Calculated properties

Task: estimate the AM05 result for CaAgCuSi2 (calcium silver copper silicide) (#119).
Answer: density of electronic states g(E) within roughly 0.2 eV on either side of the Fermi level 0.282 states/eV per atom, Voigt–Reuss–Hill shear modulus 51.20 GPa, VRH Young's modulus 130.3 GPa, stiffness matrix element C11 161.7 GPa, stiffness matrix element C12 39.34 GPa and stiffness matrix element C13 71.82 GPa

Task: estimate the optB88-vdW result for Hf2MoSiC4 (P3m1) (+2.25% uniaxial strain along [1-100]).
Answer: density of electronic states g(E) within roughly 0.2 eV on either side of the Fermi level 0.302 states/eV per atom, E(ε) − E(0) 3.736 meV per atom and stress along the uniaxial loading direction (positive for tension) 3.975 GPa